First-principles data

Crystal; Symmetry; System; Method; Remark; N(E) within ~0.2 eV of EF [states/eV per atom]
Ti₃Sn; Pm-3m; under biaxial strain of -0.8% in the (001) plane; r²SCAN; doubtful: the average over energy may be far from the value at the Fermi level itself, and can even change the other way; 1.213
BaCu₂InSe₃S; Cm; -; GGA-PBEsol; -; 0.359